Formula  Space group  Functional  Remark  Formation energy [eV per atom]
HfZrWC2  R3m  PBEsol  -  -0.6
AlGa2La4  R-3m, no. 166  PBEsol  -  -0.4
MgO3Zn2  Immm, no. 71  MACE-MPA-0 (machine-learned potential)  -  -1.9
Al2CaGa2O7  P-1, no. 2  SCAN+rVV10  doubtful: it includes the strain energy of another functional's geometry  -2.9
Cs2SnSrTe4  I-42m, no. 121  LDA  doubtful: it includes the strain energy of another functional's geometry  -0.9
Cd2STe2Zn  I-4m2, no. 119  LDA  -  -0.5
Ba2O6Sb  Fm-3m, no. 225  MACE-MPA-0 (machine-learned potential)  -  -1.7
ordered Al0.75Ga0.25N  Amm2, no. 38  MACE-MPA-0 (machine-learned potential)  -  -1.2
MnOs2Sc2Sn  P-3m1, no. 164  r2SCAN  -  -0.3
GaIr3Sc2  R-3m, no. 166  LDA  doubtful: it includes the strain energy of another functional's geometry  -0.8
ClFK2  R-3m, no. 166  SevenNet-0 (machine-learned potential)  -  -2.3
TaNbN2  Pmma  SCAN  -  -1.2
NaSScSe  R3m, no. 160  PET-MAD-S 1.6 (machine-learned potential)  -  -1.8
Ag2GaO4Sb  P-3m1, no. 164  MACE-MPA-0 (machine-learned potential)  -  -1.0
C4MoTaV2  R3m, no. 160  PBEsol  -  -0.4
LiRhSbY  F-43m, no. 216  optB88-vdW  -  -0.8